DFT results

At the PBE+U level, Ba2Hf2O9SrTi [Cmmm, No. 65] (remark: doubtful) shows a harmonic mean of the directional hole effective masses of 1.518 m_0.

At the RPBE level, K2ReI4Cl2 [I4/mmm] (remark: doubtful) shows a harmonic mean of the directional hole effective masses of 1.809 m_0.